DFT results

Crystal	Symmetry	Functional	Result
LiH5TeO6	Pc	r²SCAN+rVV10	calculated minimum direct energy gap 4.26 eV
EuSc2Ge2	I4/mmm	DFT-PBE	net magnetization 1.35 μB/atom
tetragonal Si2O3F2	I-42d, tetragonal	DFT-r2SCAN	electronic dielectric permittivity ε_el (r2SCAN meta-GGA) 1.53
rhombohedral HgKF3	R3c, rhombohedral	DFT-HSE06	calculated electronic band gap 2.82 eV